{"compound": "cubic O3Y2", "space_group": "#206", "system": "pair made of substitutional aluminum on the yttrium site and a native oxygen interstitial, charge +2, on the Y site with 6 O at 2.25 to 2.33 Å", "method": "r2SCAN", "remark": "such values missed their lab check", "O 1s binding energy shift relative to defect-free bulk in the initial-state approximation (single atom 1.0 Å from the defect centre) [eV]": 6.76, "initial-state O 1s BE shift vs. the perfect crystal (avg. of 2 atoms, 2.0 Å from defect center) [eV]": 3.68, "O 1s binding energy shift relative to defect-free bulk in the initial-state approximation (single atom 2.1 Å from the defect centre) [eV]": 0.43, "O 1s binding energy shift from the defect-free crystal in the initial-state approximation, for one atom 2.3 Å from the defect centre (lower value of 2 site types at this distance) [eV]": 0.52, "initial-state ΔE_B(O 1s) w.r.t. perfect crystal (avg. of 2 atoms at r = 2.3 Å from defect center, higher-valued of 2 site types at this r) [eV]": 0.91, "O 1s binding energy shift relative to defect-free bulk in the initial-state approximation (single atom 4.2 Å from the defect centre) [eV]": 0.49}
{"compound": "bixbyite In2O3", "system": "pair made of substitutional molybdenum on the indium site and substitutional nitrogen on the oxygen site, charge +2, on the In site with 6 O at 2.13 to 2.23 Å", "method": "r2SCAN", "remark": "such values missed their lab check", "O 1s binding energy shift relative to defect-free bulk in the initial-state approximation (single atom 2.1 Å from the defect centre) [eV]": 1.47, "O 1s binding energy shift from the defect-free crystal in the initial-state approximation, for one atom 2.3 Å from the defect centre (lower value of 2 site types at this distance) [eV]": 0.84, "initial-state chemical shift of the oxygen 1s binding energy, referenced to the perfect lattice, for the atom with the higher value of 2 distinct kinds lying 2.3 Å from the centre of the defect [eV]": 1.58, "O 1s binding energy shift relative to defect-free bulk in the initial-state approximation (single atom 2.4 Å from the defect centre) [eV]": 1.50, "O 1s binding energy shift relative to defect-free bulk in the initial-state approximation (single atom 3.2 Å from the defect centre) [eV]": 0.55, "O 1s binding energy shift relative to defect-free bulk in the initial-state approximation (single atom 3.5 Å from the defect centre) [eV]": 0.76}
{"compound": "monoclinic O2Zr", "system": "pair made of substitutional chlorine on the oxygen site and substitutional gallium on the zirconium site, charge -2, on the O site with 3 Zr at 2.05 to 2.16 Å", "method": "r2SCAN", "remark": "such values missed their lab check", "O 1s binding energy shift relative to defect-free bulk in the initial-state approximation (single atom 2.2 Å from the defect centre) [eV]": -0.16, "O 1s binding energy shift relative to defect-free bulk in the initial-state approximation (single atom 2.5 Å from the defect centre) [eV]": -0.78, "O 1s binding energy shift relative to defect-free bulk in the initial-state approximation (single atom 2.9 Å from the defect centre) [eV]": -0.25, "O 1s binding energy shift relative to defect-free bulk in the initial-state approximation (single atom 3.0 Å from the defect centre) [eV]": -1.05, "O 1s binding energy shift relative to defect-free bulk in the initial-state approximation (single atom 3.1 Å from the defect centre) [eV]": -0.82, "O 1s binding energy shift from the defect-free crystal in the initial-state approximation, for one atom 3.4 Å from the defect centre (lower value of 2 site types at this distance) [eV]": -0.42}
{"compound": "alpha-Al2O3", "space_group": "R-3c", "system": "Y on Al's site next to Zn on Al's site, charge -1", "method": "r2SCAN", "remark": "such values missed their lab check", "O 1s binding energy shift from the defect-free crystal in the initial-state approximation, for one atom 1.5 Å from the defect centre (lower value of 2 site types at this distance) [eV]": -1.23, "initial-state chemical shift of the oxygen 1s binding energy, referenced to the perfect lattice, for the atom with the higher value of 2 distinct kinds lying 1.5 Å from the centre of the defect [eV]": -0.91, "O 1s binding energy shift relative to defect-free bulk in the initial-state approximation (single atom 2.3 Å from the defect centre) [eV]": -0.73, "O 1s binding energy shift relative to defect-free bulk in the initial-state approximation (single atom 2.4 Å from the defect centre) [eV]": -0.63, "O 1s binding energy shift relative to defect-free bulk in the initial-state approximation (single atom 2.6 Å from the defect centre) [eV]": -0.65, "O 1s binding energy shift relative to defect-free bulk in the initial-state approximation (single atom 2.8 Å from the defect centre) [eV]": -0.64}